Simulation summary

## O vacancy with Mg in place of Hf beside it near the interface of amorphous HfO2 on amorphous SiO2, 0.3 Å into the a-HfO2 from interface 1
HSE06 results
remark: one site in one model; this method missed its lab check
E(0/-2) − EV, with EV of amorphous HfO2: 4.43 eV